We ran DD-RSH-CAM on interstitial O in ZnTe (F-43m) and found that its distance from the O atom to its nearest neighbour, Zn (charge 0) is 1.87 Å and its distance from the O atom to its nearest neighbour, Zn (charge -2) is 2.00 Å.